Crystal, Symmetry, Case, Functional, Remark, Result
TlHP2O7, P21/c, -, DFT (r2SCAN), -, vibrational free energy (50 K) 110 meV/atom; vibrational free energy (100 K) 108 meV/atom; vibrational free energy (200 K) 98 meV/atom; vibrational free energy (298 K) 82 meV/atom; vibrational free energy (600 K) 5 meV/atom; vibrational free energy (1000 K) -147 meV/atom
NaNpF4, I41/amd, -, DFT (r2SCAN), -, volume 15 Å³/atom
K4BeAs2, R-3m, -, r2SCAN+rVV10, -, "rms displacement at 298 K (K, c) 0.201 Å; rms displacement at 298 K (K, perpendicular to c) 0.167 Å; rms displacement at 298 K (Be, c) 0.144 Å; rms displacement at 298 K (Be, perpendicular to c) 0.136 Å; rms displacement at 298 K (As, c) 0.138 Å; rms displacement at 298 K (As, perpendicular to c) 0.160 Å"
La4N2Te3, C2/m, at a temperature of 300 K, r2SCAN+rVV10, -, frequency below which heat is carried (50%) 46 cm-1; frequency below which heat is carried (90%) 265 cm-1
spinel LiFeCr4O8, -, at a temperature of 600 K, r2SCAN+U, -, frequency below which heat is carried in 100 nm grains (50%) 113 cm-1; frequency below which heat is carried in 100 nm grains (90%) 249 cm-1
Ba(NH3)(BH4)2, Pnma, holes, r2SCAN+SOC, "The holes are so heavy that they may hop rather than move in bands, which the calculation assumes", highest power factor over relaxation time (300 K) 9.6 ×10¹⁰ W/(m K² s); highest power factor over relaxation time (600 K) 8.3 ×10¹⁰ W/(m K² s); highest power factor over relaxation time (900 K) 7.2 ×10¹⁰ W/(m K² s)
BaNiAtO6, C2, -, r2SCAN+U, -, mean on site force constant (Ba) 83 N/m; mean on site force constant (Ni) 365 N/m; mean on site force constant (At) 683 N/m; mean on site force constant (O) 190 N/m
Ti3C2N, Immm, -, DFT (r2SCAN), -, vibrational free energy (50 K) 81 meV/atom; vibrational free energy (100 K) 80 meV/atom; vibrational free energy (200 K) 76 meV/atom; vibrational free energy (298 K) 66 meV/atom; vibrational free energy (600 K) 1 meV/atom; vibrational free energy (1000 K) -139 meV/atom
LaCuZnP2, P3m1, -, DFT (r2SCAN), -, mean electronic permittivity 16.01
Mg3Te2Se, Cc, -, r2SCAN+rVV10 and r2SCAN, -, largest longitudinal e 0.21 C/m²; largest longitudinal d 5.0 pC/N; largest shear d 8.7 pC/N; size of hydrostatic d 0.1 pC/N; largest longitudinal g 76.9 mV m/N; largest thickness coupling k2 1.0 %
Rb2Pt3S4, Fmmm, -, r2SCAN+SOC, -, undoped Seebeck coefficient with scattering by density of states (900 K) -150 μV/K
GdBi2O4Br, P4/mmm, -, DFT (r2SCAN), -, highest phonon frequency 570 cm-1; mean phonon frequency 247 cm-1; Debye temperature of the mean phonon frequency 474 K; widest phonon gap 0 cm-1; zero point energy 46.0 meV/atom; isochoric specific heat at 298 K 0.239 J/(g K)
Ba2Ge, Pnma, at 300 K, DFT (r2SCAN), -, cubic forces at classical thermal displacements percent of harmonic 21; four phonon percent of heat carrying phonons scattering 10; tunnelling percent of conductivity 15
Zn2TeS, Cm, -, r2SCAN+SOC, -, undoped Seebeck coefficient (900 K) -402 μV/K
Ba2Cd2As3, C2/m, -, r2SCAN+SOC, "The undoped crystal's own electrons and holes change the coefficient by 10 μV/K or more up to 10¹⁹ per cm³ at 600 K and up to 10¹⁹ at 900 K, and the second set's often at heavier doping and lower temperature too. Those values, of which some even have their sign reversed, hang on the gap, and on giving electrons and holes the same relaxation time. r2SCAN usually makes a gap too narrow. HSE06 gives these bands a gap of 0.65 eV", "undoped Seebeck coefficient (best conducting, 300 K) 79 μV/K; undoped Seebeck coefficient (best conducting, 600 K) 49 μV/K; undoped Seebeck coefficient (best conducting, 900 K) 36 μV/K; undoped Seebeck coefficient (second, 300 K) -320 μV/K; undoped Seebeck coefficient (second, 600 K) -162 μV/K; undoped Seebeck coefficient (second, 900 K) -112 μV/K"
BaLaAgO3, P21/m, n-type conduction, r2SCAN+SOC, -, Seebeck coefficient at 600 K (doping 1e+18 per cm³) -643 μV/K; Seebeck coefficient at 600 K (doping 1e+19 per cm³) -446 μV/K; Seebeck coefficient at 600 K (doping 1e+20 per cm³) -260 μV/K; Seebeck coefficient at 600 K (doping 1e+21 per cm³) -116 μV/K